Relaxed structures from a DFT study of Y on Hf's site next to interstitial H in HfO2 (Pca21)

They can include metastable forms, forms that only their symmetry keeps from distorting, and reference structures, such as a clean host or a free molecule. Many lattices were held, and may come from another functional. Learned potentials proposed many of the starting structures, and made any amorphous part.

A supercell with the defect (1 H, 31 Hf, 64 O and 1 Y atoms), relaxed in r2SCAN:
97
Lattice="10.4922 0 0 0 5.0301 10.1176 5.2461 -10.0602 0" pbc="T T T"
Hf 10.655 -8.894 0.011
Hf 8.043 -6.208 0.008
Hf 2.802 -1.175 0.012
O 11.867 -5.251 1.21
O 4.013 -4.842 1.246
O 9.249 0.212 1.244
O 6.636 -5.236 1.264
O 9.265 -4.83 1.263
O 1.395 -0.191 1.252
O 6.634 -0.209 1.269
O 4.018 0.181 1.278
O 5.931 -7.904 1.83
O 8.563 -7.199 1.821
O 13.803 -7.164 1.843
O 5.931 -2.883 1.827
O 3.323 -2.169 1.836
O 8.564 -2.161 1.807
O 11.167 -7.913 1.855
O 11.195 -2.884 1.861
Hf 12.944 -3.928 2.411
Hf 5.076 -6.203 2.538
Hf 10.316 -6.199 2.549
Hf 7.691 -3.868 2.521
Hf 5.083 -1.18 2.536
Hf 10.305 -1.152 2.509
Hf 2.449 1.17 2.511
Hf 7.689 1.179 2.51
O 11.794 -5.262 3.728
O 6.447 -5.22 3.795
O 9.006 -4.916 3.756
O 3.84 -4.764 3.793
O 1.27 -0.223 3.787
O 6.499 -0.199 3.788
O 3.891 0.255 3.789
O 9.118 0.284 3.769
O 9.793 -2.021 4.294
O 1.924 2.139 4.347
O 9.815 -7.17 4.392
O 15.057 -7.147 4.376
O 7.198 -2.869 4.353
O 12.567 -2.868 4.388
O 4.571 -2.115 4.394
O 7.19 2.148 4.37
H 13.279 -3.425 4.744
Hf 8.063 -1.14 5.034
Hf 8.018 -6.226 5.077
Hf 13.275 -6.194 5.055
Y 10.558 -3.856 5.094
Hf 5.455 -3.846 5.061
Hf 2.853 -1.014 5.086
Hf 5.455 1.189 5.059
Hf 10.657 1.176 5.052
O 6.611 -5.236 6.318
O 14.497 -4.801 6.304
O 6.648 -0.201 6.326
O 11.89 -0.175 6.321
O 4.034 0.217 6.326
O 9.262 0.202 6.315
O 11.916 -5.261 6.365
O 9.174 -4.916 6.395
O 8.597 -2.198 6.836
O 5.96 -2.877 6.897
O 3.327 -2.149 6.873
O 5.945 2.149 6.898
O 0.689 2.161 6.891
O 3.316 2.828 6.901
O 8.57 2.869 6.887
O 11.228 -2.851 7.041
Hf 10.318 -6.211 7.602
Hf 15.55 -6.193 7.572
Hf 7.699 -3.88 7.593
Hf 12.935 -3.859 7.616
Hf 5.084 -1.18 7.585
Hf 10.31 -1.172 7.6
Hf 2.437 1.175 7.62
Hf 7.698 1.17 7.586
O 6.478 -5.244 8.845
O 14.351 -4.841 8.847
O 11.712 -0.206 8.846
O 3.854 0.186 8.845
O 11.713 -5.237 8.873
O 9.1 -4.831 8.886
O 6.476 -0.207 8.853
O 9.088 0.197 8.854
O 7.177 -2.879 9.421
O 4.557 -2.169 9.405
O 9.795 -2.151 9.432
O 7.172 2.151 9.418
O 4.545 2.859 9.42
O 9.797 2.873 9.413
O 12.446 -2.912 9.491
O 1.928 2.137 9.454
Hf 5.423 -3.872 10.104
Hf 13.293 -1.192 10.1
Hf 5.428 1.163 10.107
Hf 10.641 1.164 10.111
Hf 8.036 3.861 10.113

A supercell with the defect (1 H, 31 Hf, 64 O and 1 Y atoms), relaxed in HSE06:
97
Lattice="10.4922 0 0 0 5.0301 10.1176 5.2461 -10.0602 0" pbc="T T T"
Hf 10.655 -8.892 0.02
Hf 8.042 -6.213 0.016
Hf 10.639 -3.862 0.001
Hf 2.802 -1.179 0.021
Hf 8.036 -1.171 0.001
O 11.882 -5.239 1.21
O 9.261 0.201 1.248
O 6.648 -5.225 1.268
O 4.023 -4.85 1.252
O 9.277 -4.842 1.27
O 1.406 -0.179 1.255
O 6.647 -0.198 1.273
O 4.03 0.17 1.284
O 5.94 -7.893 1.819
O 11.177 -7.903 1.844
O 8.571 -7.211 1.81
O 13.812 -7.175 1.831
O 5.941 -2.871 1.816
O 11.205 -2.874 1.849
O 3.332 -2.18 1.824
O 8.574 -2.173 1.792
Hf 12.946 -3.928 2.415
Hf 5.077 -6.208 2.546
Hf 7.693 -3.865 2.53
Hf 5.085 -1.183 2.544
Hf 10.304 -1.156 2.516
Hf 2.449 1.173 2.52
Hf 7.691 1.183 2.52
Hf 10.317 -6.204 2.559
O 11.783 -5.252 3.73
O 6.435 -5.209 3.797
O 8.999 -4.924 3.763
O 3.827 -4.774 3.798
O 1.26 -0.215 3.794
O 6.49 -0.191 3.793
O 3.88 0.245 3.795
O 9.109 0.274 3.776
O 7.188 -2.86 4.342
O 9.78 -2.039 4.279
O 1.914 2.151 4.335
O 9.806 -7.182 4.381
O 15.047 -7.157 4.363
O 12.563 -2.863 4.383
O 4.565 -2.125 4.383
O 7.18 2.159 4.358
H 13.272 -3.42 4.737
Hf 8.066 -1.145 5.041
Hf 8.019 -6.23 5.086
Hf 13.273 -6.196 5.061
Y 10.558 -3.857 5.102
Hf 5.454 -3.842 5.069
Hf 2.855 -1.017 5.097
Hf 5.456 1.191 5.066
Hf 10.658 1.18 5.06
O 6.621 -5.225 6.321
O 14.507 -4.813 6.308
O 6.663 -0.189 6.331
O 11.906 -0.159 6.324
O 4.048 0.202 6.328
O 9.276 0.188 6.32
O 11.924 -5.25 6.367
O 9.184 -4.925 6.401
O 8.607 -2.211 6.824
O 5.97 -2.867 6.886
O 3.337 -2.159 6.863
O 0.697 2.174 6.878
O 5.953 2.159 6.887
O 3.324 2.816 6.887
O 8.577 2.858 6.873
O 11.239 -2.836 7.023
Hf 10.318 -6.216 7.61
Hf 15.548 -6.195 7.579
Hf 7.701 -3.879 7.599
Hf 12.932 -3.854 7.62
Hf 5.086 -1.184 7.593
Hf 10.311 -1.178 7.609
Hf 2.436 1.181 7.629
Hf 7.698 1.174 7.594
O 6.465 -5.232 8.848
O 11.696 -0.193 8.848
O 3.841 0.175 8.849
O 11.701 -5.226 8.877
O 14.338 -4.85 8.85
O 9.088 -4.841 8.892
O 6.463 -0.195 8.857
O 9.074 0.186 8.86
O 7.168 -2.868 9.409
O 4.548 -2.179 9.395
O 9.785 -2.163 9.419
O 1.917 2.15 9.441
O 7.16 2.164 9.405
O 4.535 2.848 9.408
O 9.787 2.862 9.399
O 12.435 -2.9 9.476
Hf 5.423 -3.868 10.111
Hf 13.293 -1.196 10.106
Hf 5.428 1.168 10.115

A supercell with the defect (1 H, 31 Hf, 64 O and 1 Y atoms), relaxed in PBEsol:
97
Lattice="10.4922 0 0 0 5.0301 10.1176 5.2461 -10.0602 0" pbc="T T T"
Hf 10.656 -8.895 0.009
Hf 8.044 -6.208 0.006
Hf 2.803 -1.175 0.011
O 11.863 -5.254 1.213
O 9.248 0.214 1.249
O 6.635 -5.237 1.27
O 4.012 -4.841 1.252
O 9.264 -4.828 1.268
O 1.393 -0.192 1.257
O 6.632 -0.211 1.274
O 4.017 0.182 1.282
O 5.931 -7.904 1.827
O 8.563 -7.197 1.819
O 13.803 -7.163 1.842
O 5.931 -2.884 1.825
O 3.323 -2.169 1.833
O 8.564 -2.16 1.805
O 11.167 -7.914 1.852
O 11.194 -2.884 1.855
Hf 12.938 -3.928 2.408
Hf 5.075 -6.203 2.537
Hf 10.314 -6.197 2.548
Hf 7.69 -3.868 2.52
Hf 5.081 -1.18 2.535
Hf 10.302 -1.152 2.508
Hf 2.447 1.17 2.51
Hf 7.687 1.178 2.509
O 11.792 -5.26 3.734
O 6.447 -5.222 3.8
O 9.009 -4.913 3.761
O 3.837 -4.757 3.802
O 1.268 -0.223 3.793
O 6.499 -0.2 3.793
O 3.89 0.256 3.793
O 9.117 0.283 3.774
O 9.795 -2.028 4.295
O 1.923 2.138 4.344
O 9.814 -7.17 4.39
O 15.055 -7.146 4.373
O 7.197 -2.869 4.35
O 12.569 -2.873 4.387
O 4.569 -2.114 4.394
O 7.189 2.148 4.366
H 13.311 -3.44 4.715
Hf 8.066 -1.14 5.033
Hf 8.02 -6.224 5.076
Hf 13.275 -6.193 5.054
Y 10.566 -3.86 5.093
Hf 5.458 -3.845 5.062
Hf 2.851 -1.016 5.085
Hf 5.455 1.187 5.057
Hf 10.659 1.176 5.05
O 6.613 -5.235 6.324
O 14.497 -4.8 6.31
O 6.647 -0.202 6.331
O 11.887 -0.176 6.326
O 4.032 0.219 6.331
O 9.261 0.203 6.319
O 11.914 -5.261 6.368
O 9.178 -4.911 6.396
O 8.595 -2.194 6.837
O 5.96 -2.878 6.896
O 3.327 -2.147 6.871
O 5.945 2.148 6.895
O 0.69 2.161 6.887
O 3.317 2.831 6.898
O 8.569 2.87 6.884
O 11.226 -2.852 7.033
Hf 10.317 -6.21 7.6
Hf 15.548 -6.191 7.571
Hf 7.699 -3.879 7.592
Hf 12.933 -3.858 7.613
Hf 5.082 -1.178 7.583
Hf 10.309 -1.171 7.598
Hf 2.436 1.175 7.618
Hf 7.696 1.169 7.584
O 6.478 -5.246 8.851
O 11.714 -5.238 8.877
O 9.1 -4.83 8.889
O 14.352 -4.839 8.852
O 6.477 -0.208 8.858
O 11.712 -0.207 8.851
O 3.856 0.188 8.851
O 9.088 0.198 8.858
O 7.177 -2.881 9.421
O 4.556 -2.167 9.403
O 9.794 -2.151 9.428
O 7.171 2.151 9.415
O 4.545 2.86 9.417
O 9.796 2.874 9.409
O 12.445 -2.913 9.487
O 1.928 2.136 9.451
Hf 5.423 -3.873 10.102
Hf 13.294 -1.192 10.098
Hf 5.428 1.163 10.106
Hf 10.642 1.163 10.108
Hf 8.037 3.863 10.111

A supercell with the defect (1 H, 31 Hf, 64 O and 1 Y atoms), relaxed in RPBE:
97
Lattice="10.4922 0 0 0 5.0301 10.1176 5.2461 -10.0602 0" pbc="T T T"
Hf 2.803 -1.173 0
O 11.85 -5.269 1.206
O 4.001 -4.829 1.235
O 1.379 -0.208 1.246
O 9.235 0.226 1.237
O 6.62 -5.252 1.257
O 9.249 -4.813 1.254
O 6.617 -0.226 1.26
O 4.003 0.197 1.267
O 5.914 -7.923 1.849
O 8.547 -7.178 1.84
O 5.912 -2.903 1.848
O 8.546 -2.14 1.831
O 11.149 -7.932 1.872
O 13.786 -7.146 1.862
O 11.174 -2.903 1.88
O 3.304 -2.149 1.857
Hf 12.94 -3.926 2.403
Hf 5.074 -6.201 2.528
Hf 10.316 -6.195 2.538
Hf 7.69 -3.871 2.509
Hf 5.08 -1.177 2.525
Hf 10.304 -1.151 2.503
Hf 2.447 1.168 2.5
Hf 7.687 1.176 2.497
O 11.804 -5.269 3.726
O 9.024 -4.898 3.749
O 6.464 -5.237 3.788
O 3.855 -4.75 3.783
O 1.284 -0.235 3.778
O 6.512 -0.214 3.779
O 3.905 0.27 3.778
O 9.131 0.296 3.759
O 9.82 -2.006 4.325
O 9.833 -7.149 4.413
O 15.074 -7.13 4.396
O 7.216 -2.888 4.372
O 12.575 -2.883 4.406
O 4.583 -2.098 4.414
O 1.944 2.118 4.368
O 7.208 2.13 4.385
H 13.299 -3.442 4.752
Hf 13.275 -6.192 5.045
Hf 8.065 -1.138 5.025
Hf 5.456 1.186 5.048
Hf 10.658 1.174 5.042
Hf 8.021 -6.22 5.065
Y 10.564 -3.861 5.078
Hf 5.457 -3.848 5.05
Hf 2.851 -1.01 5.074
O 6.597 -5.25 6.312
O 14.48 -4.782 6.295
O 6.63 -0.217 6.317
O 11.87 -0.195 6.314
O 4.015 0.239 6.32
O 9.244 0.22 6.307
O 11.899 -5.273 6.352
O 9.167 -4.893 6.378
O 5.94 -2.897 6.915
O 8.575 -2.172 6.862
O 3.306 -2.128 6.893
O 5.929 2.131 6.916
O 11.165 2.14 6.913
O 3.298 2.854 6.923
O 8.553 2.889 6.907
O 11.201 -2.878 7.053
Hf 10.318 -6.204 7.587
Hf 15.549 -6.19 7.562
Hf 7.698 -3.879 7.584
Hf 12.932 -3.861 7.606
Hf 5.081 -1.176 7.573
Hf 10.31 -1.17 7.586
Hf 2.436 1.172 7.608
Hf 7.697 1.166 7.575
O 6.494 -5.262 8.839
O 14.367 -4.826 8.838
O 6.493 -0.224 8.844
O 11.73 -0.224 8.84
O 3.872 0.202 8.837
O 9.105 0.211 8.844
O 11.73 -5.254 8.864
O 9.115 -4.816 8.873
O 7.195 -2.9 9.442
O 4.574 -2.15 9.423
O 7.192 2.13 9.439
O 4.564 2.88 9.439
O 9.816 2.892 9.433
O 12.464 -2.932 9.508
O 9.812 -2.132 9.45
O 1.948 2.115 9.476
Hf 5.423 -3.875 10.094
Hf 10.656 -3.866 10.116
Hf 8.044 -1.175 10.114
Hf 13.294 -1.188 10.089
Hf 5.429 1.161 10.095
Hf 10.643 1.161 10.099
Hf 8.038 3.863 10.103
